{"compound": "tetragonal Co3AlS4", "space_group": "I-42m", "method": "DFT-PBEsol", "volume [Å³/atom]": 15.7}
{"compound": "tetragonal PtNi2Ga", "space_group": "I-4m2", "system": "at 5 GPa", "method": "MACE-MPA-0 (machine-learned potential)", "volume [Å³/atom]": 12.5}